First-principles data

* CsCl-type ruthenium monosilicide: r2SCAN, with faces that a learned potential relaxed and DFT didn't formation energy of a 5 nm particle, from slabs that a learned potential relaxed and DFT didn't -0.433 eV per atom
* cubic Gd₃Bi₅O₁₂ [I4̄3m]: r2SCAN, with faces that a learned potential relaxed and DFT didn't formation energy of a 5 nm particle, from slabs that a learned potential relaxed and DFT didn't -2.112 eV per atom
* orthorhombic Hf₃Sn₂S₈ [Pbam]: r2SCAN+rVV10, with faces that a learned potential relaxed and DFT didn't formation energy of a 5 nm particle, from slabs that a learned potential relaxed and DFT didn't -1.324 eV per atom
* cubic NaMg₃AlTe₅ [P2₁3]: r2SCAN+rVV10, with faces that a learned potential relaxed and DFT didn't formation energy of a 5 nm particle, from slabs that a learned potential relaxed and DFT didn't -0.813 eV per atom